Calculated properties

compound; symmetry; case; theory; formation energy in the 0 charge state with the Fermi level at the valence band maximum [eV]; formation energy in the -1 charge state with the Fermi level at the valence band maximum [eV]
CuMg2AlSe4; I-42m, No. 121; substitutional Be on the Al site, in the growth regime where the defect forms most readily; r2SCAN with HSE06 band edges; 0.78; 1.69